DFT results

We ran r²SCAN on a Ga atom (bonded to 4 O; 3.61 Å from the defect) at interstitial H (charge -1; as H on metal; nearest metals In at 1.8 Å, Ga at 2.8 Å, In at 3.1 Å, In at 3.1 Å and Zn at 3.2 Å) in a-InGaZnO4 at a low density of 4.75 g/cm³ (remark: such values missed their lab check; a learned potential made the glass; usually not the lowest form at this charge) and found that its ⁷¹Ga quadrupole coupling C_Q (eQV_zz/h) is 4.5 MHz and its electric field gradient asymmetry parameter is 0.81. We ran r2SCAN+rVV10 on one CO2 molecule in amorphous phase of Si4O5N2 (passing through a ring of 7 Si, 3 N and 4 O at one cell's bottleneck, centered 2.2 Å from the nearest atom of the glass before gas insertion, closest approach O to O 2.42 Å) (remark: not checked against measurements; a learned potential made the glass; for the intact gas, which may also react with the glass) and found that its permeation activation energy E_P (maximum along the most favorable pathway through the glass, measured from the free gas) is 2.51 eV, its energy barrier for diffusion along the easiest path through the glass (highest point minus lowest-energy site) is 2.97 eV and its change in the permeation barrier due to zero-point motion is 0.06 eV. We ran TASK on r2SCAN geometries on InAs:Si (F-43m, [Si] = 1.1×10²¹ cm⁻³, 6.25% of the In sublattice) (ordered doping with neutral centers, lattice parameters constrained to undoped r2SCAN+rVV10 values, excluding spin-orbit coupling) (remark: not checked against measurements) and found that its number of free electrons donated by each dopant atom is 1. We ran rev-vdW-DF2 on the reaction Ti(NH)Cl2* → TiNCl2* + H* on N/Ti-terminated TiN(100) (remark: this method puts whole depositions too far uphill) and found that its reaction energy E_rxn, non-interacting separate adsorbates is 0.73 eV. When the aqueous cleavage of the Si-N bond of SiF3-NHSi(OH)3 (a cluster model of silicon nitride) by HF (3 further explicit waters, etchant at 1 mol/L, associative path) is calculated with ωB97M-V/SMD//B3LYP-D4 (remark: this method missed its lab check), the Gibbs free energy of the third intermediate (adduct) relative to the separated reactants at 25 °C is -53.3 kJ mol⁻¹, the ΔG‡ of TS4 (Si–N bond scission) measured from the separated reactants at 25 °C is -17.7 kJ mol⁻¹ and the G(product complex) − G(separated reactants) at 25 °C is -69.3 kJ mol⁻¹. When S on the Si site at the (114)[1-10] symmetric tilt grain boundary in C11b MoSi2 (0.81 nm² per solute atom) is calculated with GGA-PBEsol (remark: not checked against measurements; the fracture surfaces are metastable), the free-surface minus interface segregation energy per solute atom (Rice-Wang, negative = embrittling), with the most stable site on either fracture surface is -1.62 eV. When a surface O atom (bonded to 3 Al; 1.4 Å below the surface's top heavy atom; one of 5 alike) of (1-102) face of alpha-phase Al2O3, hydroxylated to 4.1 terminally bound and 4.1 bridge-bonded OH per nm² is calculated with r2SCAN+rVV10, the shortest O-Al bond distance is 1.77 Å and the max. O-Al bond distance is 1.93 Å. We ran r2SCAN+rVV10 on a C atom (in CH3O; bonded to 3 H and O) of reacted MeOH (split into CH3O (on Si) and H (on N)) on bare β-Si3N4(0001) (coverage 0.67 per nm²) (remark: the surface is metastable, as it has a lower form; other products may be lower) and found that its d_C-H is 1.09 Å, its d_C-O is 1.42 Å and its height z (z = 0 at the top heavy atom of the adsorbate-free surface) is 2.0 Å. We ran optB88-vdW//rev-vdW-DF2 on an adlayer of NH on Al/Co-terminated CoAl(110) (0.91 nm² cell) (remark: not checked against measurements) and found that its average formation energy per adsorbed species at 1.1 per square nanometre, relative to NH3 and H2 in the gas phase is -0.55 eV, its average formation energy per adsorbed species at 4.4 per square nanometre, relative to NH3 and H2 in the gas phase is -0.61 eV, its average formation energy per adsorbed species at 6.6 per square nanometre, relative to NH3 and H2 in the gas phase is -0.56 eV, its average formation energy per adsorbed species at 8.8 per square nanometre, relative to NH3 and H2 in the gas phase is -0.45 eV and its average formation energy per adsorbed species at 14.3 per square nanometre, relative to NH3 and H2 in the gas phase is 0.12 eV. We ran PBEsol (partly with r2SCAN force constants) + T-matrix and Boltzmann transport on O-site C in bixbyite In2O3 [Ia-3] (+4 charge state, C relaxes to an interstitial-like position next to the vacated site, phonon scattering by free carriers not included) (remark: the same calculation in r2SCAN missed its lab check on dopants that give free carriers; the defect's scattering is probably a little low; the change in the bonds probably reaches beyond the atoms calculated; rough, as an atom is too loosely held to be harmonic) and found that its n_defect for a 10% reduction in κ_L at room temperature is 1.4e+19 cm^-3 and its n_defect for a 50% reduction in κ_L at room temperature is 2.5e+20 cm^-3. We ran r²SCAN on a Zn atom (bonded to 3 O and 2 H; to 4 O without the defect; 1.79 Å from the defect) at an O vacancy holding two H (charge 0; as two H on metals; the missing O was bonded to 2 Ga and 2 Zn; nearest metals Zn at 1.8 Å, Ga at 2.0 Å, Ga at 2.1 Å, Zn at 2.3 Å and Ga at 3.3 Å) in amorphous Ga-Zn oxide (Ga:Zn = 5:1) (remark: such values missed their lab check; a learned potential made the glass) and found that its ⁶⁷Zn NQCC (C_Q) is 30.7 MHz and its electric field gradient asymmetry parameter is 0.76. When the aqueous equilibrium [Sr(H2O)9]²⁺ + C2H4NO2⁻ ⇌ [Sr(C2H4NO2)(H2O)7]⁺ + 2 H2O (ligand, in any protonation state: glycinate) is calculated with PBE0-D3(BJ)/SMD//B3LYP-D4 with no outer waters (remark: the same calculation in ωB97M-V/SMD missed its lab check; the method's mean absolute error on like measurements is 8.8 log units), the decadic logarithm of the complexation constant at 25 °C is 6.0. When amorphous HfO2 with 6.7 OH per nm², after adsorbing 1.7 HCl per nm² (1.20 nm² cell) is calculated with r2SCAN+rVV10 (remark: one patch of a glass that a learned potential made), the ΔE_vac vs. the unmodified surface (referenced to the potential deep in the slab) is 0.51 eV. When the reaction CH3CCH* → CH2CCH* + H* on Cu(111) is calculated with RPBE//rev-vdW-DF2, the E_TS − E_IS, with the adsorbed reactant as initial state is 1.57 eV and the transition-state level on the energy profile, with the gas-phase reactant as zero is 1.10 eV. We ran ωB97M-V/SMD//B3LYP-D4 on HF2⁻-induced silicon–oxygen bond cleavage in SiF3–OB(OH)3⁻ (a molecular model of borosilicate glass) in aqueous medium (3 added explicit waters, c(etchant) = 1 mol/L, along the associative path) (remark: this method missed its lab check; continuum solvation is poor at so high a charge) and found that its electronic energy change from the isolated reactants to intermediate 3 (adduct) is -98.5 kJ mol⁻¹, its electronic energy change from the isolated reactants to the fourth TS (cleavage of the silicon–oxygen bond) is -71.5 kJ mol⁻¹ and its electronic energy ΔE of the product complex referenced to the free reactants is -116.1 kJ mol⁻¹. When the Al adatom on Al-terminated L12 Al3Sc(210) (ideal cut, lowest-energy termination) is calculated with GGA-PBEsol (remark: the same calculation in r2SCAN missed its lab check on pure metals' adatoms; this ideal face wouldn't be stable in equilibrium), the migration energy barrier in the [001] direction is 0.13 eV, the migration barrier perpendicular to [001] is 1.61 eV and the saddle-point energy for migration across [001] relative to the path's lowest metastable state is 1.61 eV.